* monoclinic Ba2BiTaO6, (010) plane strained biaxially by +3%: DFT-PBEsol average volume per atom 16 Å³ per atom